Simulation summary

## clean InP(110), reaction ZnEt2 → ZnEt* + Et* (dissociative adsorption), 1.47 nm² slab cell
r²SCAN+rVV10 results
R(Zn-P) in the transition-state geometry, new bond: 2.42 Å
R(C-In) in the transition-state geometry, new bond: 2.38 Å
TS bond length of the Zn–C bond that is cleaved: 2.25 Å
ν$_{i}$(TS), lower bound: 49 cm⁻¹

## NH$_{2}$ adsorbed on a bare anatase TiO$_{2}$(001) slab, intact molecule, surface coverage 0.78 nm^-2
r²SCAN+rVV10 results
remark: the real surface's reconstruction is left out; the surface is metastable, as it has a lower form; a bond of the surface opens
closest bonding distance of adsorbate N to surface Ti: 2.08 Å
largest change in N-H bond length on adsorption: -0.011 Å

## Si–H oxidation in Si(SiH$_{3}$)$_{3}$–H (Si model cluster) by HO$_{2}$⁻(aq), microsolvated with 1 extra H2O, 1 mol·L⁻¹ etchant, oxidation in several steps
ωB97M-V/SMD//B3LYP-D4 results
remark: this method missed its lab check; in ωB97M-V/SMD it lies below a neighboring minimum, so is no barrier from that side; with so few waters the separated reactants lie too high, so the etchant seems too reactive
Gibbs free energy of the first transition state (Si-O bond formation) relative to the separated reactants at 25 °C: 25.6 kJ mol⁻¹

## Co(CH$_{2}$CHCH) adsorbed on the Co/Si termination of CoSi$_{2}$(110)
rev-vdW-DF2 results
remark: this method missed its lab check; some starts fell apart, so it may be short-lived
formation energy referenced to solid Co and gas-phase CH$_{4}$ and H$_{2}$: 1.79 eV

## 1 ML H(fcc)/Ru(0001), C atom (in a molecule with no bond to the surface; bonded to 3 H and O; 7.3 Å above the adsorbate-free surface's top heavy atom) of intact adsorbed Hf(OMe)4, surface concentration Γ = 0.99 nm⁻²
r²SCAN ΔSCF on r²SCAN+rVV10 geometries results
remark: not checked against measurements
initial-state part of the C 1s shift (relative to C bonded to 3 H and O in gaseous Hf(OMe)4, after adding the adsorbate-free surface's work function): 1.00 eV

## low quartz (silica), germanium substituting for silicon paired with lithium at an interstitial site, in the q = -1 charge state
r²SCAN results
remark: such values missed their lab check
initial-state O 1s BE shift vs. pristine bulk (one atom at 1.4 Å from the defect center, lower-valued of 2 distinct environments there): -1.80 eV
initial-state chemical shift of the oxygen 1s binding energy, referenced to the perfect lattice, for the atom with the higher value of 2 distinct kinds lying 1.4 Å from the centre of the defect: -1.71 eV
initial-state shift in O 1s core-electron binding energy (ΔCEBE) from its perfect-crystal value, for a single atom 2.1 Å from the defect center: -1.99 eV
initial-state shift in O 1s core-electron binding energy (ΔCEBE) from its perfect-crystal value, for a single atom 2.4 Å from the defect center: -3.91 eV
average change in silicon 2p binding energy from its perfect-crystal value for 2 atoms 2.9 Å from the defect center (initial-state approximation): -1.19 eV
initial-state shift in O 1s core-electron binding energy (ΔCEBE) from its perfect-crystal value, for a single atom 3.3 Å from the defect center: -0.30 eV

## amorphous ternary oxide containing indium and gallium in a mole ratio of 2 to 1, O atom (bonded to 4 In at 2.08 to 2.24 Å), quenched, defect-free, sample ID 3
HSE06 on r²SCAN geometries results
remark: such values missed their lab check; a learned potential made the glass
oxygen-17 quadrupolar coupling C_Q: 2.41 MHz

## GaAl$_{3}$P$_{4}$ (P$\bar{4}$3m), gold substituting for gallium, ordered phase of the alloy
r²SCAN results
remark: the spin is unsure
no. of unpaired e⁻ (charge -1): 1
no. of unpaired e⁻ (charge -2): 0.0
on-site magnetic moment of Au in the -1 charge state, integrated over the PAW sphere: 0.19 Bohr magnetons

## gas-phase silylation Ni(tmeda)Cl2 + SiHCl3 → Ni(SiCl3)(tmeda)Cl + HCl, tmeda: tetramethylethylenediamine
transition-state theory with Eckart tunneling on ωB97M-V//ωB97X-D3(BJ) (ωB97X-V for some structures) results
remark: not checked against measurements
log₁₀ reaction probability per collision (100 °C, high-pressure limit): -24.0
log₁₀ reaction probability per collision (200 °C, high-pressure limit): -20.2
log₁₀ reaction probability per collision (300 °C, high-pressure limit): -17.8
log₁₀ reaction probability per collision (400 °C, high-pressure limit): -16.0

## zero-bias MIM junction of FE ZrO$_{2}$(001) (Pca2_1) with Mo(110) on both sides, 8 cation planes thick, bcc Mo strained to fit the film, abrupt single-domain model, polarization counted from cubic fluorite, with 1 O added for each outermost cation at its top interface, polarized away from the top interface
r²SCAN+rVV10 results
remark: not checked against measurements
out-of-plane polarization P$_{z}$ of the film's central structure, evaluated at zero field with cubic fluorite as the reference: 50.4 μC/cm²
electric displacement field at the center of the film: 49.6 μC/cm²
ε$_{zz}$ at the film center (relative to bulk at the same in-plane lattice): 0.0 %
mean out-of-plane polar cation–anion off-centring in the bulk material: 0.29 Å

## free-standing (001) slab of polar orthorhombic (Pca21) Hf$_{0.5}$Zr$_{0.5}$O$_{2}$ with 6 cation layers, polar axis c, Hf and Zr in alternate planes, 1×2 cell, with 2 × (OH⁻ added on the positive face and H⁺ added on the negative face), doped with 1 Y for Hf and 1 interstitial H per 53 Å² cell, dopants in the middle layers
one-shot HSE06 on r²SCAN+rVV10 orbitals and geometries results
remark: not checked against measurements; sensitive to the arrangement of H; the k-mesh can miss a band edge
ionization energy I at the face with positive polarization charge: 7.82 eV
ionization energy of the negative polar surface: 6.66 eV
electron affinity χ of the positively poled surface: 2.73 eV
depth of the conduction band minimum below the vacuum level of the negative polar face: 1.56 eV
calculated VBM–CBM gap (counting any surface states): 5.10 eV

## intermediate of the gas-phase protolysis Pt(MeCp)(CH3)2Cl + HCl → Pt(MeCp)(CH3)Cl2 + CH4, total spin 0, its only reacting bonds being the reactant-side Pt-C and the product-side H-C
PBE0-D3(BJ)//ωB97X-D3(BJ) results
remark: not checked against measurements
ΔH(298 K) relative to separated reactants: 118.1 kJ mol⁻¹

## O dangling bond (backed by one Al and one H) with added H near the interface of amorphous Al2O3 on monolayer WSe2, z = 1.9 Å into amorphous Al$_{2}$O$_{3}$, with z = 0 at interface 2
HSE06+D3(BJ) results
remark: one site in one model; includes a wider rearrangement of the stack; a lower structure may be missing; not checked against measurements
binding energy (positive if bound) relative to interstitial H 4.8 Å into the amorphous Al2O3 (Fermi level at the VBM of monolayer WSe2): 0.88 eV
binding energy (positive if bound) relative to interstitial H 4.8 Å into the amorphous Al2O3 (Fermi level at mid-gap of monolayer WSe2): 0.88 eV
binding energy (positive if bound) relative to interstitial H 4.8 Å into the amorphous Al2O3 (Fermi level at the CBM of monolayer WSe2): 0.43 eV

## reaction Ni(iPr-amd)2* → Ni(iPr-amd)* + iPr-amd* on Ni/Si-terminated NiSi(111) precovered with 2.6 Si per nm², 1.54 nm² cell, iPr-amd: N,N'-diisopropylacetamidinate
r²SCAN+rVV10//rev-vdW-DF2 results
remark: the same calculation in rev-vdW-DF2 missed its lab check on clean surfaces' barriers; the path may rise further; only an estimate, as no saddle converged
transition-state energy referenced to the vapor-phase reactant: -2.02 eV

## iridium (Ir) (Fm$\bar{3}$m), (111) cleavage through a layer of substitutional Te on Ir sites, Γ_Te = 3.91 nm⁻² (1 per 4 primitive 2D cells), cell charge q = 0, cleaved between atomic planes spaced by 2.22 Å
r²SCAN+rVV10 on r²SCAN geometries results
remark: not checked against measurements
W$_{sep}$(with Te) − W$_{sep}$(pure) per Te atom for rigid cleavage: -2.22 eV
ideal cleavage strength (rigid separation, estimated at the opening where the r2SCAN stress peaks): 32.7 GPa
relative change in peak traction compared with the pure crystal, estimated at the r2SCAN peak opening: -27.4 %

## nitrogen vacancy near the a-Al$_{2}$O$_{3}$/a-Si$_{3}$N$_{4}$ interface, site in the amorphous Si$_{3}$N$_{4}$ film, 5.2 Å off interface 2, CN = 3 (Si)
HSE results
remark: one site in one model; a metastable level; this method missed its lab check
thermodynamic charge-state transition energy (-1/-2) measured from the valence band top of amorphous Si$_{3}$N$_{4}$: 3.26 eV
E$_{C}$ − E$_{t}$ (-1/-2, a-Si$_{3}$N$_{4}$): 1.19 eV
thermodynamic charge-state transition energy (-1/-2) measured from the valence band top of amorphous Al$_{2}$O$_{3}$: 5.38 eV
E$_{C}$ − E$_{t}$ (-1/-2, a-Al$_{2}$O$_{3}$): 0.06 eV